[DFT (PBEsol)] InGaAl2O6 (space group R3): average electron effective mass = 0.27 m0
[HSE06@PBE] ZrGeO4(100) surface (space group C2/m), slab thickness = 11.2 Å: calculated direct band gap = 5.505 eV
[DFT (PBE)] ZnBi (space group Pbca): a-axis lattice constant = 6.524 Å, b-axis length = 8.118 Å, cell length c = 8.476 Å, crystallographic density Dx = 8.118 g/cm³, mean NN distance = 2.749 Å, shortest nearest-neighbor distance = 2.709 Å
[r2SCAN+SOC] TaWMo2(110) surface (space group Fm-3m), slab thickness = 4.5 Å (remark: doubtful: it includes the strain energy of another functional's geometry): specific surface energy = 3.07 J/m^2
[DFT (PBEsol)] GeSi3H, two-dimensional (2D) nanosheet: a-axis lattice constant = 3.869 Å, b-axis length = 6.685 Å, thickness excluding van der Waals radii = 13.49 Å
[DFT (PBE)] MgAg (space group P3m1), neutral Mg vacancy (site 6 of 6), 48-atom cell, Mg-rich (remark: doubtful: it includes the strain energy of another functional's geometry): formation energy = 0.89 eV
[r2SCAN meta-GGA] TaW2Si6 (space group C2/m), V substituting for Ta, 1 in 5: substitution energy E_sub = -0.01 eV
[MS2] VNbMo2O10 (space group P4mm): largest local spin magnetic moment μ_spin = 0.827 μB